Crystal & Space group & Functional & Mixing energy relative to TiNi$_{2}$Al$_{5}$ and TiCo$_{2}$Al$_{5}$ in the I4/mmm structure [meV per atom] \\
\hline
TiCoNiAl5 & I4mm & MACE-MPA-0 (machine-learned potential) & -1.887 \\